Calculated properties

Compound & Case & Theory & Remark & Core-level Ta 4f7/2 binding energy (from the Fermi level, calibrated to one measured line) [eV] & Core-level Ta 4f7/2 binding-energy shift (relative to the substrate's own line) [eV] \\
\hline
bare (110)-oriented tantalum surface & surface Ta atom (bonded to 10 Ta, and to 2 C of the adsorbate; level with the adsorbate-free surface's top heavy atom) beside reacted C2H4 (split into C2H2 (on Ta) and 2 × H (on Ta)), coverage 0.81 per nm² & RPBE ΔSCF on r2SCAN+rVV10 geometries & other products may be lower & 22.05 & 0.48 \\